DFT results

formula  system  theory  remark  result
reaction Rh(EtCp)(cod)* + O* → Rh(cyclo[CCH2CH2CHCHCH2CH2CH])(EtCp)* + OH* on Rh(100)  cod: 1,5-cyclooctadiene  optB88-vdW//rev-vdW-DF2  this method puts whole depositions too far uphill; an adsorbed state has a lower form, perhaps behind a barrier; an adsorbate's ring lies on the surface, and has nearly left its metal  ΔE_r (each adsorbed species calculated separately) -2.06 eV
amorphous SiOCN with 11% H (modelled as Si40O40N18C10H14)  reaction Si-N + H2S → Si-SH + H-N of one molecule with one Si-N bond, at one 1.81 Å bond picked as typical, with the attacked Si bonded to 2 O and 2 N, and the leaving N to 3 Si at angles of 106° and 127° to the bond  rev-vdW-DF2 on r2SCAN+rVV10 geometries  the same calculation in r2SCAN+rVV10 missed its lab check on reaction energies; the glass is a bond-switching model  reaction energy relative to the gas-phase molecule and the pristine glass (negative = exothermic) 1.27 eV
reaction C2H2* → 2 CH* on Al-terminated θ-CuAl2(001) precovered with 5.5 N per nm²  1.46 nm² surface supercell  RPBE//rev-vdW-DF2  not checked against measurements; the surface itself rearranges; the layer rearranges into a higher form than its reference, and a lower one may exist; an adsorbed state may be short-lived  ΔE_r (each adsorbed species calculated separately) -0.69 eV
HCOOH* → HCO* + OH* on C6H6-precovered Mo(321) (1.2 C6H6/nm²)  1.67 nm² surface supercell  rev-vdW-DF2  not checked against measurements  ΔE_r (each adsorbed species calculated separately) -1.69 eV